At the hybrid DFT (HSE06) level, Mg2CoRhSi (Pmc21) (remark: doubtful: it includes the strain energy of another functional's geometry) shows an energy of mixing from Mg2Co2Si and Mg2Rh2Si in the P4/mbm structure of -0.136 meV/atom.

According to OFR2, orthorhombic Co1 Mg4 Rh3 Si2 (Amm2) (remark: doubtful: it includes the strain energy of another functional's geometry) has an energy of mixing from Mg2Co2Si and Mg2Rh2Si in the P4/mbm structure of 7.045 meV/atom.